Simulation summary

compound, space group, system, method, remark, result
α-cristobalite SiO2(101) with 4.9 NH2 per nm², -, "HfCl4 adsorbed, 1.63 nm² cell, gas at 10 Pa", transition-state theory on ωB97M-V//r2SCAN+rVV10, "not checked against measurements; the slab has a lower form; the surface is metastable, as it has a lower form", "log10 of the equilibrium fractional coverage by the intact molecule, ignoring reactions (250 °C) 0.0"
pristine Cu(111), -, "ordered monolayer of the sulfonic acid C12H26O3S (R-SO3H → RSO3* + ½ H2, R = dodecyl), 3.64 molecules per nm², 1 per cell", BEEF-vdW on rev-vdW-DF2 geometries, this kind of calculation missed its lab check; such changes were mostly too negative, change in work function on coating -0.20 eV
amorphous HfO2 with 6.7 OH per nm², -, "(cyclopentadienyl)tris(dimethylamido)hafnium adsorbed, 1.19 nm² cell, gas at 10 Pa", transition-state theory on rev-vdW-DF2//r2SCAN+rVV10, not checked against measurements; includes a rearrangement of the surface; one patch of a glass that a learned potential made, "log10 of the equilibrium fractional coverage by the intact molecule, ignoring reactions (250 °C) -6.8"
aqueous cleavage of the Si-Br bond of Si(SiH3)3-Br (a cluster model of silicon after a halogen's etch) by water (helped by NH4⁺), -, "3 further explicit waters, etchant at 1 mol/L, associative path", PBE0-D3(BJ)/SMD//B3LYP-D4, this method missed its lab check; the change with temperature is unreliable, "log10 of the Eyring rate per bond in s⁻¹ (80 °C, 1 mol/L of etchant) 5.5"
gas-phase formation of Nb(CH₃O)₄Cl and SiH₂ClOCH₃ from Nb(CH₃O)₅ and SiH₂Cl₂ via ligand exchange, -, -, PW6B95-D3(BJ)//ωB97X-D3(BJ), not checked against measurements, reaction enthalpy at 298 K -52.5 kJ/mol
wurtzite GaN, P63mc, "As on Ga's site, net spin 0 μB at charge +2 and 1 μB at charge +1", HISS + one-dimensional multiphonon theory with HSE06 coupling, "one charge is never the lowest (negative U); from an extrapolated curve; near or past the s-wave limit, so it only shows fast capture; such values missed their lab check badly, and real capture can be far faster", direct multiphonon capture cross-section at 300 K (electron capture at charge +2) 5.6e-14 cm²
clean (101̄0) surface of AlN, -, "surface Al atom (bonded to 3 N, and to F of the adsorbate; 0.2 Å below the adsorbate-free surface's top heavy atom; one of 2 alike) beside intact adsorbed SiF4, coverage 1.08 per nm²", r2SCAN ΔSCF on r2SCAN+rVV10 geometries, "its lab check passed, but had no case like this; its calibration, in a metal, may not carry over; at best metastable, as a reacted form is lower", "core-level Al 2p3/2 binding energy (from the vacuum level of the adsorbate-free surface, calibrated to one measured line) 78.45 eV"
"MgCp2 adsorbed on TiN(111), with a full layer of O in the places of the next N", -, "coverage 1.08 per nm², intact", rev-vdW-DF2, not checked against measurements; an idealized termination, adsorption energy (negative if bound) -0.45 eV
"pair of bare Mo(110) and, as its reference, amorphous SiO₂ with 4.1 OH/nm²", -, "initial uptake of MoCl5 after the inhibitor pyridine (100 Pa; a layer with a one-molecule gap in each cell wherever it stays), precursor at 10 Pa", transition-state theory on rev-vdW-DF2//r2SCAN+rVV10 (no better than guessing on published processes), "this method missed its lab check on sticking probabilities; first steps on ideal surfaces, not a film's selectivity; one patch of a glass that a learned potential made; the slab has a lower form; this approach missed its lab check on selectivity; uptake on Mo(110) may be too high; uptake on SiO2 may be too low", log10 of the uptake rate on Mo(110) over that on SiO2 (250 °C) 2.0; log10 of the uptake rate on Mo(110) over that on SiO2 (400 °C) 2.4
indium gallium zinc oxide InGaZnO₄, P2/m, "gallium-site silicon (Si_Ga), Ga and Zn ordered in rows, charge +1, Cs symmetry, local vibrational mode: the 2nd highest of 4", PBEsol at r2SCAN's lattice, "its lab check passed, but had no case like this", harmonic wavenumber 819 cm-1
the aqueous cleavage of the Hf-N bond of Hf(OH)3-NHHf(OH)3 (a cluster model of the oxidised surface of a nitride of Hf) by OH⁻, -, "3 further explicit waters, etchant at 1 mol/L, hydrolysis", ωB97M-V/SMD//B3LYP-D4, "this method missed its lab check; includes the metal's uptake of water; the metal may hold too few waters; forms with a further bridge, which can be much lower, were left out", "Gibbs energy of the reactant complex relative to the separated reactants (25 °C) -181.5 kJ/mol; Gibbs energy of the transition state relative to the separated reactants (Hf-N breaks, 25 °C) -133.9 kJ/mol; Gibbs energy of the product complex relative to the separated reactants (25 °C) -203.5 kJ/mol"
gas-phase reaction Cu(hfac)(py) → Cu(hfac) + pyridine, -, "hfac: hexafluoroacetylacetonato, py: pyridine", a collision-limit estimate on ωB97M(2)//PBE0-D3(BJ), not checked against measurements, log10 of an upper bound on the high-pressure rate constant in s⁻¹ (200 °C) 0.0; log10 of an upper bound on the high-pressure rate constant in s⁻¹ (300 °C) 3.3; log10 of an upper bound on the high-pressure rate constant in s⁻¹ (400 °C) 5.6
surface reaction MoNF₄(ads) → MoNF₃(ads) + F(ads) on the Mo/N-terminated (001) plane of β-Mo₂N, -, -, harmonic transition-state theory on rev-vdW-DF2, "this method missed its lab check on barriers; the barrier may be too low, as DFT didn't follow the whole path", "log10 of the forward rate constant in s⁻¹ (200 °C) 9.8; log10 of the forward rate constant in s⁻¹ (300 °C) 10.3; log10 of the forward rate constant in s⁻¹ (400 °C) 10.7; log10 of the backward rate constant in s⁻¹ (300 °C, per site at unit coverages) 5.4"
Si₃N₄/GaN (polar faces), -, N atom (bonded to 4 Ga at 1.94 to 1.97 Å; 5.9 Å into the GaN from the interface at the N face (000-1) of GaN) in a stack, PBEsol ΔSCF on HSE06 geometries, atoms' shifts narrowly missed their lab check; one small model of the interface, core-level N 1s binding-energy shift (relative to the mean line inside the GaN) 0.01 eV; initial-state part of the N 1s shift (relative to the mean line inside the GaN) 0.01 eV; final-state (screening) part of the N 1s shift (relative to the mean line inside the GaN) 0.00 eV
gaseous PO2Br, -, name: bromodioxophosphorus, ωB97X-D3(BJ), -, zero-point energy 0.261 eV
free pair of neutral neon and germanium atoms, -, "lowest electronic state found, relative to the separate atoms", scalar-relativistic Hartree-Fock, not checked against measurements, interaction energy (1 Å apart) 49.88 eV; interaction energy (1.1 Å apart) 30.36 eV; interaction energy (1.2 Å apart) 18.91 eV; interaction energy (1.3 Å apart) 12.08 eV; interaction energy (1.4 Å apart) 7.928 eV; interaction energy (1.5 Å apart) 5.344 eV
"P42/nmc tetragonal ZrO₂:(Sc,F), Sc on 3.12% of cation sites, F on 1.56% of anion sites", -, "stress-free, one quasi-random Zr31ScO63F cell", HSE06 on r2SCAN+rVV10 geometries, the same calculation in r2SCAN+rVV10 missed its lab check, energy relative to the polar Pca21 phase 37.1 meV per formula unit
"butanal adsorbed on hydroxylated anatase TiO2(001), with 4.7 terminal OH per nm²", -, "coverage 0.78 per nm², intact", RPBE-D3//r2SCAN+rVV10, "not checked against measurements; the real surface's reconstruction is left out; at best metastable, as a reacted form is lower in r2SCAN+rVV10; a bond of the surface opens", adsorption energy (negative if bound) -0.50 eV
reaction IrCp(CO)2* → IrCp(CO)* + CO* on Si-terminated IrSi(011) (axes b < a < c), -, -, harmonic transition-state theory on RPBE//rev-vdW-DF2, -, "log10 of the forward rate constant in s⁻¹ (200 °C) 13.0; log10 of the forward rate constant in s⁻¹ (300 °C) 13.1; log10 of the forward rate constant in s⁻¹ (400 °C) 13.1; log10 of the backward rate constant in s⁻¹ (300 °C, per site at unit coverages) 11.1; log10 of the reaction probability per collision from the gas (300 °C) -3.3"
titanium silicide TiSi₂, Fddd, "free-standing (001) nanofilm (thickness 0.64 nm), with a the shortest axis and c the longest, 3 atomic layers, 300 K, current along [1-10]", PBEsol on rescaled r2SCAN geometries, not checked against measurements, ballistic conductance per width (Fermi level shifted by -0.2 eV) 4.49 G₀/nm; ballistic conductance per width (Fermi level shifted by -0.1 eV) 4.54 G₀/nm; ballistic conductance per width (Fermi level shifted by +0.1 eV) 4.89 G₀/nm; ballistic conductance per width (Fermi level shifted by +0.2 eV) 5.28 G₀/nm
SiO₂ on Si₀.₇₅Ge₀.₂₅(001) pseudomorphic to Si, -, mean line of the regular Si atoms inside the amorphous SiO2 in a stack, HSE06 ΔSCF, one small model of the interface; the alloy is an ordered stand-in; the frozen core made Si's shifts 12% too large in test molecules; includes this model's interface dipole, core-level Si 2p binding-energy shift (relative to the mean line inside the Si0.75Ge0.25) 4.19 eV
gaseous AlCl2(NH2), -, name: amidodichloroaluminium, r2SCAN-D4//ωB97X-D3(BJ), not checked against measurements, adiabatic ionization energy 9.73 eV; adiabatic electron affinity 0.74 eV; anion vertical detachment energy 2.07 eV
"thermal-mode ALD Ru on Ru(101̄5) (precursor: RuO₄, co-reactant: NH₃)", -, "doses: 10 Pa for 2 s then 100 Pa for 10 s, with 5 s purges", a mean-field microkinetic model on rev-vdW-DF2 (worse than guessing on published processes), "this model missed its lab check; every site acts as a step edge in the model; rests on which adsorbates are assumed to crowd each other; the precursor may go on decomposing, so the real window may end far lower; the film may be impure", lowest temperature of the ALD window (scanned from 50 to 400 °C) 200 °C; highest temperature of the ALD window (scanned from 50 to 400 °C) 375 °C
tetragonal ZrO₂ (P42/nmc), -, "clamped to the polar phase's (101) plane at +1% biaxial strain, in its own lowest orientation", r2SCAN+rVV10, -, volume per cation site 33.89 Å³; mean in-plane stress (positive if tensile) 2.3 GPa
D019 Ni₃Sn, -, "(11-20) top surface, current along [0001], single crystal with fully diffuse surfaces", r2SCAN + a Boltzmann size-effect model, not checked against measurements; its bulk resistivity comes from a calculation that missed its lab check, square-wire resistivity at 295 K (5 nm wide) 17.8 μΩ cm; square-wire resistivity at 295 K (10 nm wide) 12.4 μΩ cm; square-wire resistivity at 295 K (20 nm wide) 9.63 μΩ cm
polar o-phase (Pca21) Hf₀.₅Zr₀.₅O₂ (001) layer between two grounded W (001) contacts, -, "8 cation planes thick, ordered alloy, bcc W strained to fit the film, abrupt single-domain model, polarization counted from cubic fluorite, planes counted from the interface that the polarization points away from", r2SCAN+rVV10, not checked against measurements; the electrode is strained by up to 5.2%, density of states at the Fermi level in cation plane 1 0.13 per eV per cation; density of states at the Fermi level in cation plane 2 0.0073 per eV per cation; density of states at the Fermi level in cation plane 3 0.00050 per eV per cation; density of states at the Fermi level in cation plane 4 4.7e-05 per eV per cation; density of states at the Fermi level in cation plane 5 5.1e-05 per eV per cation; density of states at the Fermi level in cation plane 6 0.00076 per eV per cation
process MoO₂Cl(g) + e⁻ → MoOCl(g) + O⁺(g) + 2e⁻, -, -, r2SCAN-D4//ωB97X-D3(BJ), not checked against measurements, thermochemical threshold energy at 0 K 20.15 eV
"amorphous mixed oxide of indium, gallium and zinc in the atomic proportions 2:3:1", -, "O atom (bonded to 3 Ga; 2.86 Å from the defect) at interstitial H (charge -1; as a hydroxyl; nearest metals Zn at 2.5 Å, Ga at 2.6 Å, In at 2.8 Å, In at 2.9 Å and In at 3.0 Å)", LAK on r2SCAN geometries, "such values missed their lab check; a learned potential made the glass; metals trap two of the electrons, and in HSE06 such forms are almost never as stable as charge +1; includes a lasting rearrangement of the glass", quadrupole coupling C_Q of ¹⁷O 4.99 MHz
gas-phase negative ion formation via e⁻ + CH₂F₂ → CH₂F + F⁻, -, -, CCSD(T)//ωB97X-D3(BJ), not checked against measurements, thermochemical threshold energy at 0 K 1.73 eV
zinc at the coincidence interface joining Ru(0001) to bcc Ta(110), -, "one solute atom per 0.76 nm², matched at 6:5 surface cells, rotated by 19.5°, Ta strained by 0.2% and -1.8%", r²SCAN, "not checked against measurements; an idealized interface, with no sites tried inside the Ta; the conductor would break within itself first", free-surface segregation energy from a substitutional site in bulk Ru (negative if bound) (solute on the Ta fracture surface) -0.82 eV
Sn on Ti's site in amorphous TiSi, -, mean over sites, r²SCAN, a learned potential made the glass, Bader charge of Sn -0.16 e; Bader volume of Sn 21.0 Å³; magnetic moment of Sn 0.0 μB; distance from Sn to its nearest atom 2.67 Å
"OH/H-terminated Si(100)-(2×1) (one of each per dimer, all OH on the same side of the dimer row)", -, "reaction O-[C3H9Si]* + MoO2Cl2 → O-MoOCl2(O[C3H9Si])* at a full inhibitor layer of (dimethylamino)trimethylsilane (bound by SiMe3(NMe2) + H* → SiC3H9* + C2H7N; 3.4 per nm²), 1.18 nm² cell, gas at 10 Pa", transition-state theory on r2SCAN+rVV10, "not checked against measurements; the product can fall back, so it assumes a further step that takes 1 s; with estimated vibrations", "log10 of the net rate per site in s⁻¹, ignoring competing reactions (250 °C) -20.4; log10 of the net rate per site in s⁻¹, ignoring competing reactions (400 °C) -17.3; log10 of the net rate per site in s⁻¹, ignoring competing reactions (550 °C) -16.7"